- ordered Ge₁.₅Si₁.₅C₂ [Imm2], Ga dopant on a Ge site (site 1 of 3), 1 in 15: hybrid DFT (HSE06) density of states within about 0.4 eV of the Fermi level 0.085 states/eV per atom
- Pt2Si [I4/mmm], Bi substituting for Pt, 1 in 32: HISS density of states within about 0.4 eV of the Fermi level 0.221 states/eV per atom